Within hybrid DFT (HSE06), Rb2K2Zn2SiGe (space group Cm, no. 8) (Cm-type order, 67% pairs of dissimilar atoms) (remark: doubtful: it includes the strain energy of another functional's geometry) is found to have an E − E(Amm2 ordering) of 0.370 meV atom⁻¹.

Within DFT (LDA), Sn2GeSi5 (space group Imm2, no. 44) (remark: doubtful: it includes the strain energy of another functional's geometry) is found to have an E − E(Amm2 ordering) of 10.94 meV atom⁻¹.

B2PN (space group Cmm2, no. 35) (Pmm2-type order, 67% pairs of dissimilar atoms) was studied in r2SCAN+rVV10, where its E − E(Amm2 ordering) equals 13.90 meV atom⁻¹.

Cd2HgZnSe4 (space group Pm, no. 6) was studied in r2SCAN0 (remark: doubtful: it includes the strain energy of another functional's geometry), where its E − E(Amm2 ordering) equals -1.106 meV atom⁻¹.

CdHg3S2TeSe (space group Imm2) (Imm2 order with 50% unlike pairs) was studied in Stillinger-Weber (force field), where its E − E(Amm2 ordering) equals -11.18 meV atom⁻¹.

Zr2Ti2Fe2As3 (space group Imm2) was studied in hybrid DFT (HSE06) (remark: doubtful: it includes the strain energy of another functional's geometry), where its E − E(Amm2 ordering) equals -291.6 meV atom⁻¹.

Within r2SCAN+rVV10+SOC, CaY2Au2AgIn3 (space group Ima2, no. 46) (remark: doubtful: it includes the strain energy of another functional's geometry) is found to have an E − E(Amm2 ordering) of -3.942 meV atom⁻¹.

TaWRh4Ni2 (space group P1, no. 1) was studied in GAM (remark: doubtful: it includes the strain energy of another functional's geometry), where its E − E(Amm2 ordering) equals 4.156 meV atom⁻¹.

Within hybrid DFT (HSE06), La3Rh2ZnGa2 (space group Imm2, no. 44) (remark: doubtful: it includes the strain energy of another functional's geometry) is found to have an E − E(Amm2 ordering) of 0.743 meV atom⁻¹.

Sc2InGaN4 (space group Ima2) was studied in hybrid DFT (HSE06), where its E − E(Amm2 ordering) equals -13.56 meV atom⁻¹.

Nb3VAu2 (space group P-1, no. 2) was studied in HISS (remark: doubtful: it includes the strain energy of another functional's geometry), where its E − E(Amm2 ordering) equals 5.097 meV atom⁻¹.

WMo2CrC4 (space group Cm, no. 8) was studied in SCAN+rVV10 (remark: doubtful: it includes the strain energy of another functional's geometry), where its E − E(Amm2 ordering) equals -1.880 meV atom⁻¹.